Computed values

Compound	System	Method	Remark	Result
protonolysis reaction SiH(CH3)3(g) + HI(g) → SiI(CH3)3(g) + H2(g)	-	CCSD(T)//ωB97X-D3(BJ)	-	ΔrH(298 K) -87.5 kJ/mol
gas-phase reaction BiBr3 + H2O → BiBr2(OH) + HBr	-	PBE0-D3(BJ)	not checked against measurements	ΔH_rxn at 298 K 85.7 kJ/mol; reaction entropy at 298 K and 1 bar 12 J/(mol K)
gas-phase reaction AlH2(hfac) → AlH(hfac) + H	hfac: hexafluoroacetylacetonate	optB88-vdW//PBE0-D3(BJ)	not checked against measurements	ΔrH(298 K) 273.3 kJ/mol
gas-phase reaction of IrH(CO)3 with H2 giving the oxidative-addition product IrH3(CO)3	-	CCSD(T)//ωB97X-D3(BJ)	the same calculation in ωB97M-V missed its lab check on transition metals' reaction enthalpies	ΔrH(298 K) -86.8 kJ/mol
gas-phase reaction HfI4 + HF → HfFI3 + HI	-	PBE0-D3(BJ)	-	ΔH_rxn at 298 K -27.1 kJ/mol; reaction entropy at 298 K and 1 bar 24 J/(mol K)
the gas-phase oxidative addition IrH(CO)3 + SiH2Cl2 → IrH2(SiHCl2)(CO)3	-	r2SCAN-D4//ωB97X-D3(BJ)	the same calculation in ωB97M-V missed its lab check on transition metals' reaction enthalpies	ΔrH(298 K) -127.0 kJ/mol
gas-phase reaction Mg(NiPr2)2 → MgH(NiPr2) + iPrN=CMe2	-	ωB97M-V//PBE0-D3(BJ)	not checked against measurements	ΔH_rxn at 298 K 128.4 kJ/mol; reaction Gibbs free energy at 298 K and 1 bar 70 kJ/mol; reaction Gibbs free energy at 500 K and 1 bar 26 kJ/mol; reaction Gibbs free energy at 700 K and 1 bar -17 kJ/mol
gas-phase reaction SiH3(NMe2) + HF → SiH2F(NMe2) + H2	-	r2SCAN-D4//PBE0-D3(BJ)	-	ΔH_rxn at 298 K -149.1 kJ/mol
the gas-phase reaction SbH2(nPr) → SbH3 + propene	-	ωB97M(2)//PBE0-D3(BJ)	not checked against measurements	ΔH_rxn at 298 K 93.8 kJ/mol
the gas-phase reaction RuF5 + H2 → RuHF4 + HF	-	ωB97M(2)//PBE0-D3(BJ)	not checked against measurements	ΔH_rxn at 298 K -84.9 kJ/mol
gas-phase reaction GeCl3(OMe) → GeHCl3 + HCHO	-	CCSD(T)//PBE0-D3(BJ)	not checked against measurements	ΔH_rxn at 298 K 121.3 kJ/mol
gas-phase oxidative addition Rh(C2H4)(acac) + SiH2Cl2 → RhH(SiHCl2)(C2H4)(acac)	acac: acetylacetonate	ωB97M-V//ωB97X-D3(BJ)	this method missed its lab check on transition metals' reaction enthalpies; the bond is only partly broken in the product	ΔrH(298 K) -171.6 kJ/mol; ΔG of reaction at 100 °C and 1 bar -103.2 kJ/mol; ΔG of reaction at 200 °C and 1 bar -84.1 kJ/mol; ΔG of reaction at 300 °C and 1 bar -65.1 kJ/mol; ΔG of reaction at 400 °C and 1 bar -46.2 kJ/mol
gas-phase formation of Ir(C2H5)F5 and Zn(C2H5)F from IrF6 and Zn(C2H5)2 via ligand exchange	-	ωB97M-V//ωB97X-D3(BJ)	not checked against measurements; strong spin-orbit coupling is left out	ΔrH(298 K) -148.5 kJ/mol; ΔG of reaction at 100 °C and 1 bar -158.1 kJ/mol; ΔG of reaction at 200 °C and 1 bar -160.5 kJ/mol; ΔG of reaction at 300 °C and 1 bar -163.0 kJ/mol; ΔG of reaction at 400 °C and 1 bar -165.4 kJ/mol
gas-phase oxidative addition Mo(CH2CHCH2)Cp(CO) + SiH2Cl2 → Mo(CH2CHCH2)(SiH2Cl)CpCl(CO)	-	r2SCAN-D4//ωB97X-D3(BJ)	the same calculation in ωB97M-V missed its lab check on transition metals' reaction enthalpies	ΔrH(298 K) -90.5 kJ/mol
vapor-phase conversion of GaF3 and CH3 into GaF2 and CH3F by an abstraction mechanism	-	PW6B95-D3(BJ)//ωB97X-D3(BJ)	-	ΔrH(298 K) 34.9 kJ/mol
gas-phase reaction Al(iPr-amd)I2 → Al(CH3)I2 + CH3CH(CH3)NCNCH(CH3)CH3	iPr-amd: N,N'-diisopropylacetamidinate	rev-vdW-DF2//PBE0-D3(BJ)	not checked against measurements	ΔrH(298 K) 261.2 kJ/mol
gas-phase reaction WO2F2 → WO2F + F	-	r2SCAN+rVV10//PBE0-D3(BJ)	-	ΔrH(298 K) 595.6 kJ/mol
gas-phase reaction of Ru(CO)3 with HCl giving the oxidative-addition product RuHCl(CO)3	-	ωB97M-V//ωB97X-D3(BJ)	this method missed its lab check on transition metals' reaction enthalpies	ΔrH(298 K) -214.7 kJ/mol; ΔG of reaction at 100 °C and 1 bar -159.4 kJ/mol; ΔG of reaction at 200 °C and 1 bar -144.2 kJ/mol; ΔG of reaction at 300 °C and 1 bar -129.0 kJ/mol; ΔG of reaction at 400 °C and 1 bar -113.8 kJ/mol
gas-phase reaction Ni(acac)2 → Ni(CH3C(O)CHCO)(acac) + CH3	acac: acetylacetonate	ωB97M-V//PBE0-D3(BJ)	not checked against measurements; spin-contaminated; a ground state's spin is unsure	ΔrH(298 K) 329.1 kJ/mol
the gas-phase oxidative addition Ir(C2H4)Cp + Si2H6 → Ir(C2H4)(SiH3)2Cp	-	ωB97M-V//ωB97X-D3(BJ)	this method missed its lab check on transition metals' reaction enthalpies	ΔrH(298 K) -296.2 kJ/mol; ΔG of reaction at 100 °C and 1 bar -228.6 kJ/mol; ΔG of reaction at 200 °C and 1 bar -210.3 kJ/mol; ΔG of reaction at 300 °C and 1 bar -192.1 kJ/mol; ΔG of reaction at 400 °C and 1 bar -174.0 kJ/mol
gas-phase formation of Ti(C2H5)F3 and Zn(C2H5)F from TiF4 and Zn(C2H5)2 via ligand exchange	-	PBE0-D3(BJ)//ωB97X-D3(BJ)	not checked against measurements	ΔrH(298 K) 63.4 kJ/mol
gas-phase reaction SiH3OCH(CH3)2 → CH3C(CH3)O + SiH4	-	r2SCAN-D4//PBE0-D3(BJ)	not checked against measurements	ΔrH(298 K) 128.3 kJ/mol
gas-phase reaction Al(Me-amd)(C2H5)2 → AlH(Me-amd)(C2H5) + C2H4	Me-amd: N,N'-dimethylacetamidinate	ωB97M-V//PBE0-D3(BJ)	this method missed its lab check	ΔrH(298 K) 121.4 kJ/mol
gas-phase reaction Hf(MeCp)(OiPr)3 → Hf(MeCp)H(OiPr)2 + Me2CO	-	PBE0-D3(BJ)	not checked against measurements	ΔH_rxn at 298 K 201.7 kJ/mol; reaction entropy at 298 K and 1 bar 182 J/(mol K)